First-principles data

TlC4O2F2 (P-1, No. 2), -1.5% uniaxial strain along [010] by HSE06 hybrid DFT (remark: doubtful: it relaxed to a cell whose proportions differ from the given one's by over 8%) -> calculated band gap Eg 4.4 eV
GaB4AsSb4 (Cm, No. 8), -3.6% biaxial strain in the (001) plane by HSE06 hybrid DFT -> calculated band gap Eg 0.0 eV